## (2×2) phase of fcc-site O on Ir(111) at 1/4 ML coverage, Cl atom (bonded to Ir of the surface) of reacted Cl2 (split into 2 × Cl (on Ir)), adsorbed at an areal density of 0.98/nm²
r²SCAN+rVV10 results
remark: other products may be lower
adsorbate–substrate bond distance d(Cl–Ir): 2.29 Å
vertical distance above the highest heavy atom of the adsorbate-free surface: 1.1 Å